## Ba4Pd8PN3Sb4 (I4mm)
GGA-PBE results
remark: doubtful: it includes the strain energy of another functional's geometry
excess enthalpy over a mechanical mixture of P4mm BaPd2PSb and P4mm BaPd2NSb: 27.92 meV per atom